Ge2C3 (R3m, #160), -0.75% biaxial strain parallel to (0001) by GFN1-xTB (tight binding) => density of states within about 0.2 eV of the Fermi level 0.135 states/eV per atom
V3S4Se2 (P-3m1, #164) by PBE+D3(BJ) (remark: doubtful) => density of states within about 0.2 eV of the Fermi level 0.663 states/eV per atom